| formula | symmetry | functional | minimum Ho–Zn interatomic distance [angstrom] |
|---|---|---|---|
| HoZn | Pm-3m | DFT (r2SCAN) | 3.05 |